Simulation summary

cyclo-C(CHCH3)CHCH(O)CHCHCH adsorbed on Mo(111) was studied in optB88-vdW//rev-vdW-DF2 (remark: the same calculation in rev-vdW-DF2 missed its lab check), where its formation energy (against CH4(g), H2O(g) and H2(g)) equals 5.35 eV.

Within rev-vdW-DF2//r2SCAN+rVV10, the reaction O-H* + Ru(tmm)(CO)3 → O-Ru(CO)3(tmm·H)* (Ru(tmm)(CO)3 = tricarbonyl(trimethylenemethane)ruthenium) on native oxide of tungsten, modeled as amorphous WO3 with 4.1 OH per nm² (1.46 nm² of surface per supercell) (remark: r2SCAN+rVV10 missed its lab check on barriers; one patch of a glass that a learned potential made) is found to have an activation barrier (from the adsorbed state) of 0.94 eV and a transition-state energy (relative to the separated reactants) of 0.35 eV.

Within optB88-vdW//rev-vdW-DF2, the splitting of surface-bound MoOBr into surface-bound MoO and one bromine adatom on the (001) face of beta-Mo2N terminated by molybdenum and nitrogen (remark: the same calculation in rev-vdW-DF2 missed its lab check; the saddle has no imaginary mode on a rigid slab) is found to have an activation barrier from the adsorbed reactant of 0.73 eV.

the gas-phase dissociative electron attachment e⁻ + SnEt2 → SnEt + C2H5⁻ was studied in r2SCAN-D4//ωB97X-D3(BJ) (remark: not checked against measurements), where its thermochemical threshold energy at 0 K equals 2.37 eV.

Within HSE, Zn/Ta co-substituted wurtzite GaN with cation-site fractions of 33.3% Zn and 16.7% Ta (no applied stress, one SQS realization with cell contents Ga24Zn16Ta8N48, uniformly poled (one domain)) (remark: not checked against measurements) is found to have a piezoelectric constant e33 of 1.21 C/m², a piezoelectric constant e31 of -0.36 C/m², a piezoelectric constant e15 of -0.15 C/m² and a piezoelectric constant e31,f of a clamped film of -0.85 C/m².

HCl on an initially clean (110) surface of GaAs (molecularly adsorbed at 0.74 per nm²) was studied in rev-vdW-DF2//r2SCAN+rVV10 (remark: the same calculation in r2SCAN+rVV10 missed its lab check; at best metastable, as a reacted form is lower in r2SCAN+rVV10), where its adsorption energy (negative if bound) equals -0.25 eV.

the gas-phase reaction La(NEtMe)3 → La(NHMe)(NEtMe)2 + C2H4 was studied in r2SCAN-D4//PBE0-D3(BJ) (remark: not checked against measurements), where its reaction enthalpy at 298 K equals 91.2 kJ/mol.

the aqueous oxidation of the Si-Si bond of Si(SiH3)(PH2)(OH)-SiH3 (a cluster model of silicon with phosphorus) by HO2⁻ (microsolvated by 3 additional H2O, c(etchant) = 1 mol/L, oxidation in multiple steps) was studied in DLPNO-CCSD(T)/CBS//B3LYP-D4 plus ωB97M-V/SMD solvation (remark: this method missed its lab check), where its Gibbs energy of the reactant complex relative to the separated reactants (25 °C) equals -18.9 kJ/mol, its Gibbs energy of the first transition state relative to the separated reactants (Si-O forms, 25 °C) equals 20.7 kJ/mol, its Gibbs energy of the intermediate relative to the separated reactants (adduct, 25 °C) equals -2.2 kJ/mol, its Gibbs energy of the second transition state relative to the separated reactants (Si-O forms, Si-Si breaks, O-O breaks and H transfer, 25 °C) equals 12.0 kJ/mol and its Gibbs energy of the product complex relative to the separated reactants (25 °C) equals -552.2 kJ/mol.

the Me-amd/Ru(10-11) adlayer system (0.93 nm² cell, Me-amd: N,N'-dimethylacetamidinate) was studied in RPBE//rev-vdW-DF2 (remark: not checked against measurements; a forced packing, past saturation), where its mean formation energy per adsorbate (4.3 per nm², against CH4(g), NH3(g) and H2(g)) equals 6.54 eV.

Within optB86b-vdW, a bilayer of WSSe (S-W-Se from the bottom) on MoSSe (Se-Mo-S from the bottom) midway between AbA BcB and AbA CaC stacking (sites lettered from the bottom, anions in capitals, strained to a common lattice) (remark: not checked against measurements; sensitive to the choice of valence shells) is found to have an energy relative to AbA BcB stacking of 15.81 meV per unit cell and an interlayer spacing between the facing atomic planes of 3.125 Å.

Within r2SCAN on r2SCAN+rVV10 geometries, a free-standing (111) film of 5 cation layers cut from polar orthorhombic (Pca21) Hf0.5Zr0.5O2 (polar axis c, Hf and Zr in alternate planes, with 1 × (O²⁻ added on the positive face and O²⁻ taken off on the negative face) per 45 Å² cell) (remark: not checked against measurements; includes the effect of the field from its faces' net charge; it may have no barrier to the lower form; only metastable) is found to have an excess energy per surface area (mean of both faces, relative to the crystal) of 1.646 J/m², an energy relative to the bulk monoclinic (P21/c) phase of 521.0 meV per cation and an energy change from the bare film (per pair of charges put on the faces, negative if favorable) of 1.317 eV.

Within ωB97M-V//ωB97X-D3(BJ), gaseous AlMe(SH) (name: methyl(sulfanyl)aluminium) is found to have a change in the cation's energy on relaxing from the neutral's geometry of -0.85 eV and a change in the anion's energy on relaxing from the neutral's geometry of -0.37 eV.

solid Al2(C5H10N)2H4 (C5H10N has SMILES C1CC[N-]CC1) (molecular solid, P21/c, 2 f.u. per primitive cell) was studied in r2SCAN+rVV10//rev-vdW-DF2 (remark: the same calculation in rev-vdW-DF2 missed its lab check on differences between like compounds; melting and decomposition are ignored; a very soft mode may overstate the entropy and pressure), where its log10 of the vapor pressure in Pa (25 °C) equals -1.9, its log10 of the vapor pressure in Pa (75 °C) equals 0.7, its log10 of the vapor pressure in Pa (125 °C) equals 2.6, its log10 of the vapor pressure in Pa (175 °C) equals 4.1 and its sublimation temperature at a vapor pressure of 1 Torr equals 385 K.

Within rev-vdW-DF2, IrH(PF3)(a) → Ir(PF3)(a) + H(a) on IrAl(110)-Al/Ir (remark: this method missed its lab check) is found to have an activation barrier from the adsorbed reactant of 0.42 eV.

Zn interstitial in carbon-doped oxide (SiCOH) with CH3:Si = 2:3 (Fermi level at the middle of the band gap) was studied in PBEsol on r2SCAN geometries (remark: not checked against measurements; the glass is a bond-switching model; no lower charge was tried), where its most stable charge state equals 0.00 e.

Within r2SCAN+rVV10, the reaction O-H* + SiH(NMe2)3 → O-Si(NMe2)3* + H2 (SiH(NMe2)3 = tris(dimethylamino)silane) on a-SiO2 slab with 4.1 surface OH per nm² (1.45 nm² of surface per supercell) (remark: this method missed its lab check on barriers; one patch of a glass that a learned potential made; the slab has a lower form) is found to have an activation barrier (from the adsorbed state) of 1.54 eV and a transition-state energy (relative to the separated reactants) of 0.28 eV.